Computed values

Compound & System & Theory & Remark & Result \\
\hline
atomic N adsorbed on bare Ru(0001) & coverage 0.99 per nm² & rev-vdW-DF2 & the same calculation in r2SCAN+rVV10 missed its lab check & E_ads (negative for stable adsorption) -6.38 eV; E_ads (vs. ½ N2) -1.22 eV \\
ZrCp(NMe2)3 adsorbed on Si(100)-(2×1), with one Cl on each dimer atom & coverage 0.85 per nm², intact & rev-vdW-DF2//r²SCAN+rVV10 & not checked against measurements; the gap nearly closes, so it's sensitive to the cell and method & E_ads (negative for stable adsorption) -0.57 eV \\
Si(OEt)4 adsorbed on amorphous SiO2 with 4.1 Si-CH3 per nm² & coverage 0.69 per nm², intact & RPBE-D3//r²SCAN+rVV10 & not checked against measurements; one small patch, and a learned potential made the glass & E_ads (negative for stable adsorption) -0.81 eV \\
MoOBr(ads) on Si-terminated MoSi2(112), tetragonal phase & - & optB88-vdW//rev-vdW-DF2 & the same calculation in rev-vdW-DF2 missed its lab check & adsorption energy (negative values indicate binding) -5.66 eV; formation energy referenced to solid Mo and gas-phase HBr, H2O and H2 -2.56 eV \\
adsorbed NbF3 on Si-terminated NbSi2(10-12) & - & rev-vdW-DF2 & this method missed its lab check; the surface itself rearranges; some starts fell apart, so it may be short-lived & adsorption energy (negative values indicate binding) -3.48 eV; formation energy relative to Nb(s), HF(g) and H2(g) -3.84 eV \\
Ge(100)-(2×1) with one H on each dimer atom and adsorbed PH3 & coverage 0.78 per nm², intact & RPBE-D3//r²SCAN+rVV10 & not checked against measurements & E_ads (negative for stable adsorption) -0.20 eV \\
HfI4 adsorbed on bare α-Al2O3(0001) & coverage 0.73 per nm², intact & rev-vdW-DF2//r²SCAN+rVV10 & not checked against measurements; at best metastable, as a reacted form is lower in r2SCAN+rVV10 & E_ads (negative for stable adsorption) -3.68 eV \\
I(ads) as an atomic adsorbate on Al-terminated Al3Ti(110) & - & r²SCAN+rVV10//rev-vdW-DF2 & the same calculation in rev-vdW-DF2 missed its lab check & adsorption energy (negative values indicate binding) -2.75 eV; E_f (vs. HI(g), H2(g)) -1.65 eV \\